hydroxylated (1̄11) surface of monoclinic HfO₂ (2.3 μ1-OH and 2.3 bridging OH per nm²) with 0.8 HF per nm² adsorbed, 1.31 nm² supercell | r2SCAN+rVV10 (remark: from a provisional projection) | mean F-Hf ICOHP (added F bonded to 1 Hf) -6.30 eV | mean F-Hf bond order ICOBI (added F bonded to 1 Hf) 0.73